First-principles data

According to r2SCAN+rVV10, Sr3Ga2P4 (C2/c) has a bulk modulus B_0 of 56 GPa.

According to r2SCAN+U, the (01-12) face of Zn2Fe3CrO8 (R-3m) has a surface formation energy of 1.36 J/m2.

According to r²SCAN, Co2TaAl (Fm-3m) has a density of 10.42 g/cm^3, a signed distance to the hull of all other phases (positive above) of -102 meV atom⁻¹, a cohesive energy of the solid of 5.75 eV per atom and a total density of states (TDOS) at E_F of 0.19 per eV per atom.

At the r²SCAN level, Sr2Nb2O7 (P-1) shows a density of 4.80 g/cm^3, a signed distance to the hull of all other phases (positive above) of 71 meV atom⁻¹ and a cohesive energy of the solid of 6.43 eV per atom. When Sr2Nb2O7 (Cmc21) is measured, the density is 5.206 g/cm³ (from XRD lattice parameters).

According to r²SCAN, monoclinic SrAl2O4 has a density of 3.56 g/cm^3, a signed distance to the hull of all other phases (positive above) of -7 meV atom⁻¹ and a cohesive energy of the solid of 6.23 eV per atom.

According to r²SCAN, Li2Mg2Si5O13 (P-1) has an average volume per atom of 11.3 Å^3/atom.

At the Boltzmann transport with scattering in proportion to the density of states (r2SCAN's bands fitted to HSE06's, with spin-orbit coupling) level, BiSb3Te6 (R3m) (temperature: 900, bands: hse06) shows a S (undoped, T = 900 K, τ⁻¹ ∝ DOS) of -78 μV K⁻¹.

At the HSE level, Bi2W3O12 (P21/c) shows a computed minimum direct band gap of 4.50 eV, a computed E_g (with SOC) of 4.01 eV, a density of 7.92 g/cm^3 and a signed distance to the hull of all other phases (positive above) of 18 meV atom⁻¹.

According to GGA-PBEsol, Sc7In3 (Immm) has an average volume per atom of 22.4 Å^3/atom.

According to r²SCAN, Mg16TiAl12 (I-43m) (treated as non-magnetic) has an average volume per atom of 19.3 Å^3/atom.

According to Boltzmann equation in r2SCAN+U+rVV10, Na3MoO4 (Pmn21) has a κ_C/(κ_P + κ_C) at T = 300 K (r2SCAN+U phonon BTE) of 14.00 % and a r2SCAN+U BTE mode-averaged phonon linewidth normalized by frequency at 300 K of 3.90 %.

At the HSE06, on the structure from r2SCAN, of the electrons alone, at long wavelengths level, tetragonal PbVO3 shows a birefringence Δn of 0.028 and an index of refraction of 2.265.

At the GGA-PBEsol level, the (0 1 2) face of SrCoGa4 (Pmma) (treated as non-magnetic) shows a surface formation energy of 1.05 J/m2.

According to Ziman's formula (on r2SCAN's electron-phonon coupling, with PBEsol's spin-orbit correction), Ca4CdTl3 (I4/mmm) has a (1/ρ)(dρ/dT) of the phonon-limited resistivity at 300 K in r2SCAN with any SOC correction of 0.340 % per K.

At the rev-vdW-DF2 level, laitakarite (Bi4Se3) shows a heat of formation of -0.27 eV per atom.

According to r2SCAN+rVV10, the (0 0 1) face of Pd3Bi2S2 (C2/m) has a surface formation energy of 0.51 J/m2.